Simulation summary

ZrO2 in the tetragonal P42/nmc phase with 37.5% titanium substitution on the cation sublattice, σ = 0, single SQS configuration, Zr20Ti12O64 | HSE06 hybrid DFT (remark: not checked against measurements; the tetragonal cell is distorted, and is tetragonal only on average) | shortest edge of the pseudocubic cell: 4.950 Å | middle edge of the pseudocubic cell: 5.001 Å | longest edge of the pseudocubic cell: 5.288 Å
cubic rocksalt (B1) GaN with magnesium and hafnium substituting 25% and 25% of the cations, respectively, σ = 0, single SQS configuration, Ga24Mg12Hf12N48 | r2SCAN+rVV10 | effective coordination number of N: 5.8 | mean bond length of N: 2.165 Å